First-principles data

We ran r2SCAN+rVV10 on C6H8N12Zn (P-1) and found that its pressure coefficient of the band gap dE_g/dP is -48.1 meV/GPa, its calculated band gap volume deformation potential is 0.79 eV, its calculated derivative of the smallest direct gap with respect to ln V is 0.78 eV and its bulk modulus (K) is 16.5 GPa.

When MgHgS2 (P3m1) is calculated with DFT-r2SCAN, the pressure coefficient of the band gap dE_g/dP is 38.0 meV/GPa, the calculated band gap volume deformation potential is -2.22 eV, the calculated derivative of the smallest direct gap with respect to ln V is -2.22 eV and the bulk modulus (K) is 58.5 GPa.

We ran r2SCAN+rVV10 on C26H19N3O6 (C2) and found that its pressure coefficient of the band gap dE_g/dP is -163 meV/GPa, its calculated band gap volume deformation potential is 1.99 eV, its calculated derivative of the smallest direct gap with respect to ln V is 1.99 eV and its bulk modulus (K) is 12.2 GPa.

We ran r2SCAN+U on MoInMg₂O₆ (P1, No. 1) and found that its pressure coefficient of the band gap dE_g/dP is -4.0 meV/GPa, its calculated band gap volume deformation potential is 0.64 eV, its calculated derivative of the smallest direct gap with respect to ln V is 0.87 eV, its log-log slope of magnetic moment versus volume is 0.26 and its bulk modulus (K) is 162 GPa.

When FeP4 (C2221) is calculated with DFT-r2SCAN, the pressure coefficient of the band gap dE_g/dP is 6.1 meV/GPa, the calculated band gap volume deformation potential is -0.90 eV, the calculated derivative of the smallest direct gap with respect to ln V is -0.35 eV and the bulk modulus (K) is 146 GPa.

We ran DFT-r2SCAN on K2Mg2Si2O7 (P-31m) and found that its pressure coefficient of the band gap dE_g/dP is 69.7 meV/GPa, its calculated band gap volume deformation potential is -8.49 eV, its calculated derivative of the smallest direct gap with respect to ln V is -8.24 eV and its bulk modulus (K) is 122 GPa.

When Zn₃CaO₄ (Amm2, No. 38) is calculated with DFT-r2SCAN, the pressure coefficient of the band gap dE_g/dP is 10.4 meV/GPa, the calculated band gap volume deformation potential is -1.21 eV, the calculated derivative of the smallest direct gap with respect to ln V is -1.71 eV and the bulk modulus (K) is 116 GPa.

When HfPdBa₂O₆ (Fm3̄m, No. 225) is calculated with DFT-r2SCAN, the pressure coefficient of the band gap dE_g/dP is 26.2 meV/GPa, the calculated band gap volume deformation potential is -4.40 eV, the calculated derivative of the smallest direct gap with respect to ln V is -4.40 eV and the bulk modulus (K) is 168 GPa.